Q: What does r2SCAN give for O interstitial near the amorphous ZrO2/amorphous Al2O3 interface (located 5.3 Å inside the amorphous ZrO2 layer from interface 1, coordinated by 1 O + 2 Zr at charge +2 and by 3 Zr at charge -2) (remark: one site in one model; shallow levels aren't counted; the defect moves or rebonds away from this site; its depth differs with its charge)?
A: The stable charge state at the VBM of amorphous ZrO2 is 2 e and the equilibrium charge state at E_F = E_C in a-ZrO2 is -2 e.